DFT results

trigonal KLi2CeSb2 (P-3m1), 121Sb nuclear gamma resonance (NGR) spectrum by r2SCAN+rVV10 => isomer shift against InSb (Sb) 1.50 mm/s, quadrupole coupling (Sb) -1.53 mm/s, field gradient Vzz (Sb) 3.49 ×10²¹ V/m², field gradient's asymmetry (Sb) 0.01
monoclinic HgZr2Br4 (C2/m) by r2SCAN+rVV10 shifted to the HSE06 gap => refractive index at 589 nm (nearly perpendicular to the bc plane) 2.37, refractive index at 589 nm (at 4° from c) 3.02, refractive index at 589 nm (along b) 3.56
monoclinic SrFe3O(PO4)3 (P2_1/m) by r2SCAN+U => mean electron effective mass 4.20 electron masses
rhombohedral Eu6NbO12 (R-3) by HSE06 => calculated gap of one spin 5.57 eV
trigonal CsNaB2Br8 (P-3) by r2SCAN+rVV10 => mean Bader basin volume (Cs) 37.0 Å³, mean Bader basin volume (Na) 10.0 Å³, mean Bader basin volume (B) 4.5 Å³, mean Bader basin volume (Br) 36.2 Å³
MgFeAl9 (P63/mmc) by r2SCAN => plasma frequency 3.99 eV, rms Fermi velocity 4.82 ×10⁵ m/s, resistivity times mean free path 16.1 ×10⁻¹⁶ Ω m², lowest plasma frequency 2.76 eV, highest plasma frequency 4.48 eV, resistivity times mean free path along best axis 13.0 ×10⁻¹⁶ Ω m²
monoclinic TlVF4 (P2_1/m) by HSE06 => calculated least direct gap 3.56 eV, calculated band gap with spin-orbit coupling 3.53 eV
trigonal zinc sulfide (P3m1) by r2SCAN+SOC => valence spin splitting 0.00 meV, conduction spin splitting 0.00 meV